PBEsol on r²SCAN+rVV10 geometries gives Y_Hf–V_O complex at the 180° (010) domain wall in orthorhombic Pca2_1 HfO₂ (wall without tetragonal-mode reversal or polar-layer shift, moving with O kept inside its metal tetrahedron, one q = +1 complex per 53 Å² of wall, located at (0, 0, 0) and (-0.25, -0.25, 0.25) in the non-polar parent cell, 3-fold O site) (remark: not checked against measurements) a domain-wall motion barrier without the defect, for the same wall area of 0.234 eV.

LDA on r²SCAN+rVV10 geometries gives Al in place of Zn at the 180° domain wall on (21-30) in wurtzite ZnO (an IDB* with a kink every 2½ cells, whose step moves those kinks, charge +1, one defect per 89 Å² of wall) (remark: not checked against measurements) a domain-wall motion barrier without the defect, for the same wall area of 0.524 eV.

r²SCAN on r²SCAN+rVV10 geometries gives wurtzite GaN with Ca replacing Ga at the 180° domain wall on (213̄0) (stepped IDB* (a kink each 2½ cells), propagating through movement of those kinks, net defect charge -1, one defect in each 87 Å² of wall) (remark: not checked against measurements) a domain-wall motion barrier without the defect, for the same wall area of 1.135 eV.

r²SCAN+rVV10 gives wurtzite GaN with Ti replacing Ga at the 180° domain wall on (101̄0) (IDB* boundary (zigzag), defect carrying charge +1, sheet density of one defect per 99 Å², wall translated with a flat profile) (remark: not checked against measurements) a domain-wall motion barrier without the defect, for the same wall area of 3.439 eV.

LDA on r²SCAN+rVV10 geometries predicts that Y impurity replacing Zr at the 180° DW on (010) in the polar o-phase (Pca2_1) of ZrO₂ (DW type: locally Pbca with tetragonal pattern inverted and no polar-layer offset, charge: -1, defect position in nonpolar parent cell: (0, 0, 0), DW area per defect: 54 Å², DW motion: O through the cation plane) (remark: not checked against measurements) has a domain-wall motion barrier without the defect, for the same wall area of 0.690 eV.

PBEsol on r²SCAN+rVV10 geometries gives Ta impurity replacing Zr at the 180° DW on (010) in the polar o-phase (Pca2_1) of ZrO₂ (DW type: locally Pbca with tetragonal pattern inverted and no polar-layer offset, charge: +1, defect position in nonpolar parent cell: (0, 0, 0), DW area per defect: 54 Å², DW motion: O through the cation plane) (remark: not checked against measurements) a domain-wall motion barrier without the defect, for the same wall area of 0.650 eV.

LDA on r²SCAN+rVV10 geometries predicts that Sc impurity replacing Hf at the 180° DW on (100) in the polar o-phase (Pca2_1) of HfO₂ (tetragonal mode preserved across the wall, polar layers in registry, charge state -1, defect at (0, 0, 0) in the nonpolar parent cell, one defect per 51 Å² of wall, wall motion with O remaining inside its cation tetrahedron) (remark: not checked against measurements; depends on the cell's width) has a domain-wall motion barrier without the defect, for the same wall area of 0.316 eV.

PBEsol on r²SCAN+rVV10 geometries gives Sr in place of Hf at the 180° domain wall on (010) in polar orthorhombic (Pca21) HfO2 (with the tetragonal pattern kept and the polar layers in register, charge -2, defect at (0, 0, 0) of the non-polar parent's cell, one defect per 53 Å² of wall, wall moving with oxygen staying in its cation tetrahedron) (remark: not checked against measurements) a domain-wall motion barrier without the defect, for the same wall area of 0.234 eV.

r²SCAN on r²SCAN+rVV10 geometries predicts that Zr in place of Al at the 180° domain wall on (21-30) in wurtzite AlN (an IDB* with a kink every 2½ cells, whose step moves those kinks, charge +1, one defect per 82 Å² of wall) (remark: not checked against measurements) has a domain-wall motion barrier without the defect, for the same wall area of 1.027 eV.

LDA on r²SCAN+rVV10 geometries gives Gd impurity replacing Hf at the 180° DW on (010) in the polar o-phase (Pca2_1) of HfO₂ (DW type: locally Pbca with tetragonal pattern inverted and no polar-layer offset, charge: -1, defect position in nonpolar parent cell: (0, 0, 0), DW area per defect: 53 Å², DW motion: O through the cation plane) (remark: not checked against measurements) a domain-wall motion barrier without the defect, for the same wall area of 0.840 eV.

PBEsol on r²SCAN+rVV10 geometries predicts that Nb impurity replacing Hf at the 180° DW on (100) in the polar o-phase (Pca2_1) of HfO₂ (tetragonal mode preserved across the wall, polar layers in registry, charge state +1, defect at (0, 0, 0) in the nonpolar parent cell, one defect per 51 Å² of wall, wall motion with O remaining inside its cation tetrahedron) (remark: not checked against measurements; depends on the cell's width) has a domain-wall motion barrier without the defect, for the same wall area of 0.321 eV.

LDA on r²SCAN+rVV10 geometries predicts that Ca in place of Al at the 180° domain wall on (10-10) in wurtzite AlN (the zigzag inversion boundary IDB*, charge -1, one defect per 185 Å² of wall, wall moving held flat) (remark: not checked against measurements) has a domain-wall motion barrier without the defect, for the same wall area of 5.791 eV.

r²SCAN on r²SCAN+rVV10 geometries gives Bi impurity replacing Hf at the 180° DW on (010) in the polar o-phase (Pca2_1) of Hf₀.₅Zr₀.₅O₂ (cations ordered in alternating (001) layers, Pbca-type wall reversing the tetragonal pattern but keeping polar-layer registry, q = -1 defect on the (0, 0, 0) site of the paraelectric parent cell, one per 53 Å² of wall, switching path with O going through the cation plane) (remark: not checked against measurements) a domain-wall motion barrier without the defect, for the same wall area of 0.774 eV.

PBEsol on r²SCAN+rVV10 geometries gives wurtzite AlN with Cd replacing Al at the 180° domain wall on (101̄0) (IDB* boundary (zigzag), defect carrying charge -1, sheet density of one defect per 93 Å², wall translated with a flat profile) (remark: not checked against measurements) a domain-wall motion barrier without the defect, for the same wall area of 2.868 eV.

PBEsol on r²SCAN+rVV10 geometries predicts that an Sc_Al–V_N pair at the 180° domain wall lying in the (213̄0) plane of wurtzite AlN (IDB* inversion domain boundary, kinks every 2½ unit cells, wall step by motion of these kinks, defect charge +1, positions (0.333, 0.667, 0) and (0.333, 0.667, -0.5) in units of the nonpolar parent's lattice vectors, 1 defect per 82 Å² of wall) (remark: not checked against measurements) has a domain-wall motion barrier without the defect, for the same wall area of 0.940 eV.

HSE06 on r²SCAN+rVV10 geometries gives Zr in place of Ga at the 180° domain wall on (21-30) in wurtzite GaN (an IDB* with a kink every 2½ cells, whose step moves those kinks, charge +1, one defect per 87 Å² of wall) (remark: not checked against measurements) a domain-wall motion barrier without the defect, for the same wall area of 1.137 eV.

r²SCAN on r²SCAN+rVV10 geometries gives La_Hf–V_O complex at the 180° (100) domain wall in orthorhombic Pca2_1 Hf₀.₅Zr₀.₅O₂ (with the tetragonal pattern reversed and the polar layers in register, cations ordered in planes that alternate along c, charge +1, defect at (0, 0, 0) and (-0.25, -0.25, -0.25) of the non-polar parent's cell, 3-fold O site, one defect per 51 Å² of wall, wall moving with oxygen crossing the cation plane) (remark: not checked against measurements) a domain-wall motion barrier without the defect, for the same wall area of 0.105 eV.

LDA on r²SCAN+rVV10 geometries gives F impurity replacing O at the 180° DW on (010) in the polar o-phase (Pca2_1) of HfO₂ (tetragonal mode preserved across the wall, polar layers in registry, charge state +1, defect at (0.25, 0.25, 0.25) in the nonpolar parent cell, 4-fold coordinated O site, one defect per 53 Å² of wall, wall motion with O remaining inside its cation tetrahedron) (remark: not checked against measurements) a domain-wall motion barrier without the defect, for the same wall area of 0.191 eV.

LDA on r²SCAN+rVV10 geometries gives La_Hf–V_O complex at the 180° (010) domain wall in orthorhombic Pca2_1 HfO₂ (Pbca-type DW (tetragonal-mode reversal, no polar-layer shift), charge state +1, complex at (0, 0, 0) and (0.25, -0.25, -0.25) of the nonpolar parent, 3-coordinate O site, 53 Å² of DW per complex, DW migration with O crossing the cation plane) (remark: not checked against measurements) a domain-wall motion barrier without the defect, for the same wall area of 0.840 eV.

LDA on r²SCAN+rVV10 geometries gives wurtzite AlN with Be replacing Al at the 180° domain wall on (213̄0) (stepped IDB* (a kink each 2½ cells), propagating through movement of those kinks, net defect charge -1, one defect in each 82 Å² of wall) (remark: not checked against measurements) a domain-wall motion barrier without the defect, for the same wall area of 0.976 eV.

r²SCAN+rVV10 predicts that an interstitial proton attached to O at the 180° domain wall lying in the (100) plane of the polar o-phase (Pca2₁) of HfO₂ (tetragonal mode preserved across the wall, polar layers in registry, charge state +1, defect at (0.25, 0.75, 0.25) in the nonpolar parent cell, 3-fold coordinated O site, one defect per 51 Å² of wall, wall motion with O remaining inside its cation tetrahedron) (remark: not checked against measurements; depends on the cell's width) has a domain-wall motion barrier without the defect, for the same wall area of 0.308 eV.

PBEsol on r²SCAN+rVV10 geometries predicts that N impurity replacing O at the 180° DW on (010) in the polar o-phase (Pca2_1) of ZrO₂ (3-coordinate O site, defect at (0.25, 0.75, 0.25) of the nonpolar prototype cell, charge state -1, one per 54 Å² of a Pbca-type wall that reverses the tetragonal pattern, keeps polar-layer registry and moves with O crossing the cation plane) (remark: not checked against measurements) has a domain-wall motion barrier without the defect, for the same wall area of 0.650 eV.

PBEsol on r²SCAN+rVV10 geometries gives wurtzite AlN with O replacing N at the 180° domain wall on (101̄0) (zigzag IDB* held planar during migration, +2% biaxial strain normal to the polar axis, one defect in charge state +1 per 93 Å² of boundary) (remark: not checked against measurements) a domain-wall motion barrier without the defect, for the same wall area of 2.288 eV.

HSE06 on r²SCAN+rVV10 geometries predicts that a proton bound to O at the 180° domain wall on (21-30) in wurtzite ZnO (an IDB* with a kink every 2½ cells, whose step moves those kinks, charge +1, one defect per 89 Å² of wall) (remark: not checked against measurements) has a domain-wall motion barrier without the defect, for the same wall area of 0.486 eV.

PBEsol on r²SCAN+rVV10 geometries predicts that wurtzite GaN with O replacing N at the 180° domain wall on (213̄0) (stepped IDB* (a kink each 2½ cells), propagating through movement of those kinks, net defect charge +1, one defect in each 87 Å² of wall) (remark: not checked against measurements) has a domain-wall motion barrier without the defect, for the same wall area of 1.095 eV.

r²SCAN on r²SCAN+rVV10 geometries gives N impurity replacing O at the 180° DW on (010) in the polar o-phase (Pca2_1) of HfO₂ (with the tetragonal pattern reversed and the polar layers in register, which is locally Pbca, at +1% biaxial strain across the polar axis, charge -1, defect at (0.25, 0.25, 0.25) of the non-polar parent's cell, 4-fold O site, one defect per 53 Å² of wall, wall moving with oxygen crossing the cation plane) (remark: not checked against measurements) a domain-wall motion barrier without the defect, for the same wall area of 0.898 eV.

r²SCAN on r²SCAN+rVV10 geometries gives a vacancy of O at the 180° domain wall on (100) in polar orthorhombic (Pca21) Hf0.5Zr0.5O2 (with the tetragonal pattern kept and the polar layers in register, cations ordered in planes that alternate along c, charge 0, defect at (0.25, 0.75, 0.25) of the non-polar parent's cell, 3-fold O site, one defect per 51 Å² of wall, wall moving with oxygen staying in its cation tetrahedron) (remark: not checked against measurements; depends on the cell's width) a domain-wall motion barrier without the defect, for the same wall area of 0.292 eV.

r²SCAN on r²SCAN+rVV10 geometries predicts that Si impurity replacing Hf at the 180° DW on (100) in the polar o-phase (Pca2_1) of Hf₀.₅Zr₀.₅O₂ (with the tetragonal pattern reversed and the polar layers in register, cations ordered in planes that alternate along c, charge 0, defect at (0, 0, 0) of the non-polar parent's cell, one defect per 51 Å² of wall, wall moving with oxygen crossing the cation plane) (remark: not checked against measurements) has a domain-wall motion barrier without the defect, for the same wall area of 0.105 eV.

LDA on r²SCAN+rVV10 geometries gives wurtzite AlN with Hf replacing Al at the 180° domain wall on (101̄0) (IDB* boundary (zigzag), defect carrying charge +1, sheet density of one defect per 185 Å², wall translated with a flat profile) (remark: not checked against measurements) a domain-wall motion barrier without the defect, for the same wall area of 5.791 eV.

r²SCAN+rVV10 gives Ta in place of Ti at the 180° domain wall on (100) in tetragonal BaTiO3 (with a and b clamped to SrTiO3, charge +1, defect at (0.5, 0.5, 0.5) of the non-polar parent's cell, one defect per 65 Å² of wall, wall moving held flat) (remark: not checked against measurements) a domain-wall motion barrier without the defect, for the same wall area of 0.296 eV.

LDA on r²SCAN+rVV10 geometries gives Al_Zr–V_O complex at the 180° (100) domain wall in orthorhombic Pca2_1 ZrO₂ (with the tetragonal pattern reversed and the polar layers in register, charge +1, defect at (0, 0, 0) and (0.25, -0.25, 0.25) of the non-polar parent's cell, 3-fold O site, one defect per 51 Å² of wall, wall moving with oxygen crossing the cation plane) (remark: not checked against measurements) a domain-wall motion barrier without the defect, for the same wall area of 0.103 eV.

r²SCAN+rVV10 gives Gd impurity replacing Hf at the 180° DW on (110) in the polar o-phase (Pca2_1) of Hf₀.₅Zr₀.₅O₂ (with the tetragonal pattern reversed and the polar layers in register, cations ordered in planes that alternate along c, charge -1, defect at (0.5, 0.5, 0) of the non-polar parent's cell, one defect per 74 Å² of wall, wall moving with oxygen crossing the cation plane) (remark: not checked against measurements; depends on the cell's width) a domain-wall motion barrier without the defect, for the same wall area of 0.245 eV.